When gadolinium-doped wurtzite AlN (8.33% of cation sites) ((0001) layer, -3% biaxial strain, one quasi-random Al44Gd4N48 structure, lowest polarization-inversion path found with no constraint on the path, 48 formula units) is calculated with HSE06 on r2SCAN+rVV10 geometries (remark: 4f levels left out), the calculated electronic band gap (at the transition state) is 4.6 eV.
We ran r2SCAN with HSE06 band edges on the point defect Cl(i) in rutile magnesium fluoride (remark: a lower state may be missing; the guest may have taken a host atom's site; a charge may not be stable; an unsure finite-size correction; the carriers may be the host's own; the host's gap may be too narrow) and found that its triple donor level (+3/+2) above E_v is 0.27 eV and its triple donor level (+3/+2) below E_c is 9.20 eV.
We ran rev-vdW-DF2 on the reaction SiBr* + H* → HBr* + Si* on Si/Ti-terminated C54-TiSi2(131) (axes a < b < c) (remark: this method missed its lab check; a lower minimum lies just before the saddle; the saddle is mainly another motion than the bond's breaking; the top lies below the separated reactants or products) and found that its activation barrier from reactants adsorbed at infinite separation is 0.34 eV.
We ran rev-vdW-DF2 on the loss of one H atom from adsorbed CH3OH to the Pt(111) surface, leaving CH2OH* and H* (remark: not checked against measurements) and found that its ΔE_rxn (species adsorbed separately) is -0.27 eV.
We ran DFT (PBEsol) on a perovskite SrTiO3 supercell of 4 formula units with 1 Ti replaced by Al and another 1 by Ta (most stable configuration found, fully relaxed, P4/m symmetry, pseudocubic a ≤ b ≤ c) (remark: the same calculation in r2SCAN+rVV10 missed its lab check; omits the quantum motion that keeps real SrTiO3 non-polar) and found that its polar soft-mode frequency ω_SM along a is 98 cm-1, its soft-mode frequency ω_s in the b direction is 98 cm-1, its c-axis soft-mode frequency is 67 cm-1, its soft-mode fraction of the ionic dielectric constant along a is 0.13, its ratio of the soft-mode dielectric strength to the ionic permittivity along b is 0.13 and its soft-mode fraction of the ionic dielectric tensor component ε_ion,cc is 0.92.
When an O atom (of a hydroxyl; neighbours Zn at 1.97 Å (which has 4 O), Zn at 2.15 Å (5 O), Ga at 2.18 Å (6 O); H at 0.983 Å; 0.98 Å from the defect) at interstitial H (charge -1; as a hydroxyl; nearest metals Zn at 2.5 Å, Ga at 2.6 Å, Ga at 2.6 Å, Zn at 2.7 Å and In at 3.0 Å) in amorphous-phase InGaZnO4 is calculated with r2SCAN meta-GGA (remark: such values missed their lab check; a learned potential made the glass; it may ionize in a larger cell; metals trap two of the electrons, and in HSE06 such forms are almost never as stable as charge +1; includes a lasting rearrangement of the glass), the ¹⁷O quadrupolar coupling constant C_Q is -4.57 MHz and the η (EFG) is 0.79.
When an interstitially incorporated N2 molecule in amorphous indium-zinc oxide (In:Zn molar ratio of 1:1) (Fermi level at the bottom of the conduction band, with N2 gas as the reference state) is calculated with HISS (remark: a learned potential made the glass; not checked against measurements; without dispersion), the site-to-site standard deviation of the formation energy E_f in the 0 charge state (sites beside voids) is 0.62 eV.
When fluorite-type yttrium dihydride (r2SCAN-optimized geometry) is calculated with HSE06 hybrid DFT, the Sharvin conductance per unit area through the (001) plane is 0.458 ×10¹⁵ S/m², the Sharvin conductance per unit area through the (110) plane is 0.494 ×10¹⁵ S/m² and the Sharvin conductance per unit area through the (111) plane is 0.524 ×10¹⁵ S/m².
We ran r2SCAN meta-GGA on the O-O pair (O off-centre on a vacant Ir site) in Ir (Fm-3m) (108-site supercell, 5.82 Å apart, on lattice sites 4.72 Å apart, sharing no host neighbours, each O beside 3 Ir) and found that its change in relaxation volume upon pair formation is 0.3 Å3, its maximum host-atom displacement is 0.13 Å, its O QTAIM charge (lower of 2 unique values) is -0.80 e, its net Bader charge of oxygen, the higher of its 2 different values is -0.79 e, its d_min(O-Ir) is 2.00 Å and its O displacement from the ideal lattice site (smaller of 2 distinct values) is 1.12 Å.
When the reaction MoOF3* + H2 → MoHOF2* + HF on amorphous TiO2 at 4.1 OH per nm² with surface O-MoOF3* formed via O-H* + MoOF4 → O-MoOF3* + HF (surface cell area 1.46 nm²) is calculated with ωB97M-V//r2SCAN+rVV10 (remark: not checked against measurements; one patch of a glass that a learned potential made), the energy of the transition state with respect to the separated reactants is 1.21 eV, the reaction energy from the separated reactants to the adsorbed products is 0.58 eV, the ΔE_rxn (separated reactants → separated products) is 1.17 eV and the byproduct desorption energy, E_des is 0.59 eV.
We ran ωB97M-V//ωB97X-D3(BJ) on the dissociative attachment process e + WFCl4 → Cl⁻ + WFCl3 in the gas phase (remark: not checked against measurements) and found that its thermodynamic threshold energy at 0 K is -0.63 eV.
We ran PBE0-D3(BJ) on r2SCAN+rVV10 geometries on one NO molecule in organosilica glass (SiCOH) with Si:CH3 = 3:1 (model composition Si30C10O55H30) (remark: not checked against measurements; the glass is a bond-switching model; the search can miss sites where the gas takes an electron or reacts; in some cells the gas only turns or shifts at the saddle, or the top is approximate, as no saddle converged, or the barrier is only a lower bound for its path) and found that its median activation energy of permeability for 5 model cells (peak of the lowest-barrier path across the glass, gas-phase reference) is 0.41 eV.
We ran r2SCAN on r2SCAN+rVV10 geometries on a surface O atom (bonded to 2 H and Zr; donating an H bond to S; 0.4 Å above the adsorbate-free surface's top heavy atom) beside reacted PhSH (split into C6H5S (on Zr) and H (on O)) on surface-hydroxylated m-ZrO2(-111) (4.5 OH_br/nm²) (θ = 0.75 nm⁻²) (remark: other products may be lower) and found that its initial-state Bader charge of O (no core hole) is -1.33 e and its Bader charge of O with the core hole (hole charge included) is -0.87 e.
When InMe3 adsorbed on bare cubic TaN(100), distorted (associative (non-dissociative) adsorption at 0.65 nm⁻²) is calculated with RPA@PBEsol//r2SCAN+rVV10 (remark: not checked against measurements; the thin slab distorts; the surface is metastable, as it has a lower form; at best metastable, as a reacted form is lower in r2SCAN+rVV10), the binding energy to the surface (negative if bound) is -1.31 eV.
We ran ωB97M-V/SMD//B3LYP-D4 on the aqueous reaction H2O + [SiH2(BH3)(SiH2OH)]⁻ → SiH2(OH)2 + [SiH3(BH3)]⁻ (undissociated molecules at 1 mol/L in pure water, no explicit solvent) (remark: checked against only a few measurements) and found that its reaction Gibbs energy Δ_rG at 25 °C is -113.9 kJ mol⁻¹ and its electronic energy difference ΔE_el (products minus reactants) is -98.1 kJ mol⁻¹.
When a Zn atom (bonded to 4 O; 3.80 Å from the defect) at an O vacancy (charge 0; the missing O was bonded to 3 In and 1 Ga; nearest metals Ga at 1.8 Å, In at 2.0 Å, In at 2.4 Å, In at 2.5 Å and Ga at 3.5 Å) in amorphous phase of In-Ga-Zn-O with 2:1:2 cation stoichiometry is calculated with r2SCAN meta-GGA (remark: not checked against measurements; a learned potential made the glass; with the core hole its sign may differ), the initial-state contribution to the Zn 1s binding energy shift from the average over Zn atoms in the defect-free film is 0.30 eV and the initial-state zinc 1s core-electron binding energy minus that of the same atom without the defect is -0.03 eV.
When a B atom (bonded to 3 H) of gaseous borane (BH3) (single molecule in vacuum) is calculated with RPBE ΔSCF on r2SCAN+rVV10 geometries, the B 1s binding energy (referenced to the vacuum level, calibrated to one measured line) is 198.22 eV and the ΔBE(B 1s) vs. gas-phase BCl3 (reference B bonded to 3 Cl) is -1.76 eV.
When molecular O2 trapped interstitially in an amorphous In/Ga/Zn oxide, In:Ga:Zn = 1:2:1 is calculated with HSE06 hybrid DFT (remark: a learned potential made the glass; not checked against measurements, and a related check on crystals missed), the standard deviation over sites beside voids of the effective correlation energy U is 0.35 eV.
We ran r2SCAN meta-GGA on regular zinc-oxygen bond near the interface of amorphous HfO2 on amorphous InGaZn4O7 (0.2 Å into the amorphous HfO2 from interface 1, total charge 0, reaction: among the atoms of Zn-O + H2O, a step that breaks O-Hf and O-H and forms Ga-O, Zn-O, Zn-O, O-Hf and O-H) (remark: one path at one site in one model; a more direct path may be much lower; the products have a lower arrangement; only H's modes are counted; not checked against measurements) and found that its ZPE correction to the forward barrier (H) is -0.096 eV, its forward-barrier shift from zero-point motion with deuterium is -0.068 eV, its zero-point shift of the backward barrier, protium is -0.138 eV, its ZPE correction to the reverse activation energy (D) is -0.097 eV, its ZPE correction to ΔE_rxn with ordinary hydrogen (protium) is 0.042 eV and its ZPE correction to ΔE_rxn with D in place of H is 0.030 eV.
We ran binary-encounter-Bethe (BEB) theory on Hartree-Fock orbitals with an ωB97M-V threshold on gaseous InH(NEt2) (name: (diethylamido)hydridoindium) (remark: not checked against measurements) and found that its Maxwellian electron-impact ionization rate coefficient at T_e = 2 eV is 8e-16 m³/s, its Maxwellian electron-impact ionization rate coefficient at T_e = 3 eV is 4.8e-15 m³/s, its Maxwellian electron-impact ionization rate coefficient at T_e = 5 eV is 2.6e-14 m³/s and its Maxwellian electron-impact ionization rate coefficient at T_e = 10 eV is 1.3e-13 m³/s.
When OH-covered m-HfO2(001) with 7.6 nm⁻² bridge-bonded OH, after one-for-one F-for-OH exchange of 7.6 OH nm⁻² (1.05 nm² supercell) is calculated with RPBE//r2SCAN+rVV10, the shift of the vacuum level from the unmodified surface, relative to the potential deep in the slab is 0.84 eV.
We ran r2SCAN+rVV10//rev-vdW-DF2 on scission of surface-bound SiH3SiH2 into surface-bound SiH3 and SiH2 on Ru(10-15) (remark: not checked against measurements; an adsorbate has partly split) and found that its ΔE_rxn (species adsorbed separately) is -0.57 eV.
When perovskite-type CaTiO3 in which tin replaces 1 of the titanium atoms in 8 formula units (stress-free, space group P1, pseudocubic axes a ≤ b ≤ c) is calculated with r2SCAN+rVV10 (remark: not checked against measurements; functionals disagree on how polar it is; the cell is polar, so this may be a frozen ferroelectric's response; includes local shifts around the defects), the P_ionic from formal oxidation states is 5.5 μC cm⁻².
We ran HSE06 hybrid DFT on interstitial Ar in diamond-cubic Ge (Fd-3m) (in the lowest form on its migration path) (remark: the same calculation in r2SCAN missed its lab check) and found that its one third of the trace of the isotropic elastic dipole tensor, Tr(P)/3, in the 0 charge state (positive if the defect expands the lattice) is 13.1 eV.
We ran PBEsol + Boltzmann transport with a constant mean free path on D024 ZrPt3 (P63/mmc) (r2SCAN-optimized geometry) (remark: the same calculation in r2SCAN missed its lab check; so anisotropic that a polycrystal's value can lie far from the mean) and found that its apparent carrier concentration from the magnitude of the mean Hall coefficient at 295 K is 1.25 ×10²² cm⁻³ and its Hall mobility per nm of mean free path at 295 K is 0.768 cm2/V·s.
We ran RPBE//rev-vdW-DF2 on the reaction cyclo[CH(O)CHCHCHCH]* → (Cp)* + O* on Co(0001) (remark: not checked against measurements) and found that its ΔE_rxn (species adsorbed separately) is -1.13 eV.
When the (101) surface of Al3Ta (I4/mmm) (outer planes as cut: Al/Al/Al/Ta at depths of 0.0/0.9/1.8/2.6 Å, axes: 3.8 × 3.8 × 8.6 Å) is calculated with RPBE//rev-vdW-DF2 (remark: not checked against measurements), the surface energy (at mid-range chemical potentials) is 1.5 J m⁻².
We ran RPBE//r2SCAN+rVV10 on Hf(NO3)4 adsorbed on pristine Cu(111) (surface cell area 0.88 nm²) (remark: not checked against measurements; the adsorbed molecule has a nearly broken bond) and found that its molecular adsorption energy, E(surface + molecule) − E(surface) − E(molecule) is 1.42 eV.
When an interstitial N2 molecule in amorphous Ga-Zn oxide (Ga:Zn = 5:1) (charge 0, as an N2 molecule, with N bonded to no metal, and N bonded to no metal) is calculated with r2SCAN meta-GGA (remark: a learned potential made the glass), the N–N bond distance is 1.093 Å, the highest local vibrational mode frequency of the defect (harmonic, frozen host) is 2400 cm-1 and the mean Bader charge on those nitrogen atoms is -0.04 e.
We ran LDA on r2SCAN+rVV10 geometries on a wurtzite Zn0.67Mg0.33O(0001) capacitor with short-circuited Pt(111) electrodes (single-domain ordered-alloy slab with 8 cation planes, minority cations forming zigzag chains, fcc platinum strained to fit the slab, atomically abrupt interfaces) (remark: the same calculation in r2SCAN+rVV10 missed its lab check; a band edge may be pinned at the Fermi level; includes any change in the interface's bonding) and found that its ferroelectric modulation of the electron barrier height (polarisation away from minus towards the electrode) is -0.54 eV.
When the point defect Sr(Mg) in cubic magnesium oxide (MgO) (Fm-3m) (charge-neutral) is calculated with HSE06 (partly with r2SCAN force constants) + T-matrix and Boltzmann transport (remark: the same calculation in r2SCAN missed its lab check), the defect concentration for a 10% reduction in lattice thermal conductivity at room temperature is 2.1e+19 cm⁻³ and the defect concentration for a 50% reduction in lattice thermal conductivity at room temperature is 3.9e+20 cm⁻³.
We ran CCSD(T)//ωB97X-D3(BJ) on gaseous SF5Cl (name: chloropentafluorosulfur) and found that its ionization energy (adiabatic) is 11.91 eV and its electron affinity (adiabatic) is 2.41 eV.